Calculated properties

We ran r²SCAN on lithium incorporated on the gold sublattice (Li_Au) in AuCu2Y4Zn (R-3m, No. 166) (substitution level 1/4) and found that its substitution energy is 2.0 eV. When O2S2SnSr2 (C2/m, No. 12) is calculated with r2SCAN+D3(BJ), the formation energy is -2.2 eV per atom. When Co3CuNb2 (Ama2, No. 40) is calculated with MACE-MPA-0 (machine-learned potential), the formation energy is -0.1 eV per atom. When a (100) slab of AgPS4Zn (I-4, No. 82) (11.3 Å thick) is calculated with r²SCAN, the surface energy is 0.3 J/m². We ran GFN1-xTB (tight binding) on tellurium incorporated on the selenium sublattice (Te_Se) (site 1 of 3) in Nb2S5Se3W2 (Pm, No. 6) (substitution level 1/6) and found that its density of states within about 0.4 eV of the Fermi level is 0.788 states/eV per atom. We ran SevenNet-0 (machine-learned potential) on Ti4TaFe5 (P4/mmm) and found that its elastic constant C11 is 254.6 GPa, its elastic constant C12 is 131.8 GPa, its elastic constant C13 is 138.4 GPa, its elastic constant C33 is 248.9 GPa and its elastic constant C44 is -9.33 GPa. When a neutral silicon vacancy (V_Si) (14-fold site) in Ni2Si2TaTi (Amm2, No. 38) (24-atom supercell, referenced to the pure elements) is calculated with r2SCAN+SOC (remark: doubtful: it includes the strain energy of another functional's geometry), the formation energy is 1.8 eV. When a neutral oxygen vacancy (V_O) (site 1 of 4) in Cu2NiO5Si (C2/m, No. 12) (periodic cell with 36 atoms) is calculated with HSE06, the calculated widest gap near the Fermi level is 1.998 eV, the calculated gap between filled and empty levels is 1.998 eV, the net spin moment of the cell is 14 μB and the largest spin moment on one atom is 1.750 μB. We ran HSE06+D3 on Bi4S5Se3 (Cm, No. 8) and found that its volume is 26 Å³ per atom. When AgAuSn (F-43m, No. 216) is calculated with SevenNet-l3i5 (machine-learned potential), the formation energy is -0.1 eV per atom. When a (100) slab of Al2Ni (C2/m, No. 12) (12.8 Å thick) is calculated with r²SCAN (remark: doubtful), the density of states within about 0.2 eV of the Fermi level is 0.505 states/eV per atom. We ran LDA on CoLa2MgO6 (R-3, No. 148) and found that its largest spin moment on one atom is 0.739 μB. When TaWCo4 (P63mc) is calculated with r²SCAN, the density of states within about 0.4 eV of the Fermi level is 1.368 states/eV per atom. We ran PET-OMat-S (machine-learned potential) on a (110) slab of PtRh4Ti5 (P4/mmm, No. 123) (8.2 Å thick) and found that its surface energy is 1.9 J/m². When silver incorporated on the calcium sublattice (Ag_Ca) in C2CaMnO6 (R-3, No. 148) (substitution level 1/4) is calculated with HSE06, the calculated widest gap near the Fermi level is 4.294 eV, the calculated gap between filled and empty levels is 0.000 eV, the net spin moment of the cell is 19 μB and the largest spin moment on one atom is 4.608 μB. We ran r²SCAN on AlN6Sc4Y (Pmmm, No. 47) and found that its lattice constant a is 3.176 Å, its lattice constant b is 4.561 Å and its lattice constant c is 9.569 Å. When MoNbO8Ti2 (C222, No. 21) is calculated with r²SCAN, the volume is 12 Å³ per atom. When an ultrathin sheet of Br2Cd (R-3m, No. 166) (3-layer stack) is calculated with MVS, the ionization energy is 8.0 eV. We ran HSE06 on Pb substituting for Hf in HfSe (I41md) (1 in 18) and found that its calculated gap between filled and empty levels is 0.000 eV. We ran r²SCAN on a (001) slab of MoSiZr (Pnma, No. 62) (16.3 Å thick) and found that its mean distance to the nearest neighbour is 2.592 Å, its distance between the film's outermost nuclei is 14.82 Å and its shortest distance between two atoms is 2.495 Å. We ran r²SCAN on a neutral oxygen vacancy (V_O) in MgOSr3 (Pm-3m, No. 221) (periodic cell with 40 atoms) and found that its density of states within about 0.4 eV of the Fermi level is 0.724 states/eV per atom. When a neutral C interstitial in Ca2Ni4ZnP3 (P-4m2) (30-atom cell) is calculated with LDA, the density of states within about 0.4 eV of the Fermi level is 0.463 states/eV per atom. We ran HSE06 on MgSc2In (C2/m) and found that its elastic Debye temperature is 378.3 K. We ran SevenNet-l3i5 (machine-learned potential) on MnNi2Re5Si8Y4 (I-42m, No. 121) and found that its transverse speed of sound in a polycrystal is 2.379 km/s and its elastic Debye temperature is 312.2 K.